Within MACE-MPA-0 (machine-learned potential), Ir4Co (R-3m) is found to have a lowest optical phonon at the zone centre (negative if imaginary) of 68.95 cm⁻¹. Within SevenNet-l3i5 (machine-learned potential), tetragonal MgTaNi2 (P4/mmm) is found to have a lowest optical phonon at the zone centre (negative if imaginary) of 128.7 cm⁻¹. orthorhombic MnPt2Ni3 (Pmmm) was studied in PET-OMat-S (machine-learned potential), where its lowest optical phonon at the zone centre (negative if imaginary) equals 62.59 cm⁻¹. rhombohedral BaTaP2 (R-3m) was studied in DFT (PBEsol), where its lowest optical phonon at the zone centre (negative if imaginary) equals 80.36 cm⁻¹. Within PET-OMat-S (machine-learned potential), MgTa2Pt4Zn (R-3m) is found to have a lowest optical phonon at the zone centre (negative if imaginary) of -28.68 cm⁻¹. Within SevenNet-l3i5+D3(BJ) (machine-learned potential), rhombohedral Ca4PdS6 (R-3c) is found to have a lowest optical phonon at the zone centre (negative if imaginary) of 25.77 cm⁻¹. GdPt3Ge (P4mm) was studied in DFT (r2SCAN), where its lowest optical phonon at the zone centre (negative if imaginary) equals 67.26 cm⁻¹. Within DFT (PBEsol), GaAl2P3 (P3m1) (-1.6% uniaxial strain along [0001]) is found to have a lowest optical phonon at the zone centre (negative if imaginary) of 81.94 cm⁻¹. Within hybrid DFT (HSE06), V2TaC2 (C2/c) is found to have a lowest optical phonon at the zone centre (negative if imaginary) of 149.6 cm⁻¹. Within PET-MAD-S 1.6 (machine-learned potential), hexagonal Ti2NbCu6 (P6/mmm) is found to have a lowest optical phonon at the zone centre (negative if imaginary) of 16.85 cm⁻¹. cubic AuPF6 (F-43m) was studied in SevenNet-0 (machine-learned potential), where its lowest optical phonon at the zone centre (negative if imaginary) equals -82.77 cm⁻¹. CoPdO3 (R3c) was studied in PET-OMAD-S (machine-learned potential), where its lowest optical phonon at the zone centre (negative if imaginary) equals 186.5 cm⁻¹. Within DFT (PBEsol), tetragonal CsRbWO4 (I-4) is found to have a lowest optical phonon at the zone centre (negative if imaginary) of 37.36 cm⁻¹, a mean electronic relative permittivity of 2.161, a long-wavelength refractive index (mean over directions) of 1.470 and a birefringence (extraordinary less ordinary index) of 0.003. rhombohedral MgHgZn2Te4 (R3m) was studied in MACE-MPA-0+D3(BJ) (machine-learned potential), where its lowest optical phonon at the zone centre (negative if imaginary) equals 19.44 cm⁻¹. Within MACE-MPA-0 (machine-learned potential), monoclinic HfZr2CrC4 (C2/m) is found to have a lowest optical phonon at the zone centre (negative if imaginary) of 42.70 cm⁻¹. Within r2SCAN+rVV10, C10HgMn2O10 (P-1) (+4.5% biaxial strain in the (010) plane, other dimensions held) is found to have a lowest optical phonon at the zone centre (negative if imaginary) of 40.19 cm⁻¹. trigonal HgZnSeTe (P3m1) was studied in Stillinger-Weber (force field), where its lowest optical phonon at the zone centre (negative if imaginary) equals 33.61 cm⁻¹. Within MACE-MPA-0 (machine-learned potential), tetragonal Nb5Mo (P4/mmm) is found to have a lowest optical phonon at the zone centre (negative if imaginary) of 52.38 cm⁻¹. Within DFT (PBEsol), tetragonal Rh4Zn3Sb (I4/mmm) is found to have a lowest optical phonon at the zone centre (negative if imaginary) of 115.0 cm⁻¹. Within PET-OMat-S (machine-learned potential), trigonal Cr4Mn2CAs (P-3m1) is found to have a lowest optical phonon at the zone centre (negative if imaginary) of 27.30 cm⁻¹. Within SevenNet-l3i5 (machine-learned potential), rhombohedral Ba3In4O9 (R32) is found to have a lowest optical phonon at the zone centre (negative if imaginary) of 18.83 cm⁻¹. triclinic C14H14N4O6 (P-1) (+3% uniaxial strain along [100], other dimensions held) was studied in rVV10, where its lowest optical phonon at the zone centre (negative if imaginary) equals 42.20 cm⁻¹. trigonal Y3Zn2Ga (P-3m1) was studied in HSEsol, where its lowest optical phonon at the zone centre (negative if imaginary) equals 89.26 cm⁻¹. tetragonal Nb7Ru (I4/mmm) was studied in DFT (PBEsol), where its lowest optical phonon at the zone centre (negative if imaginary) equals 127.5 cm⁻¹.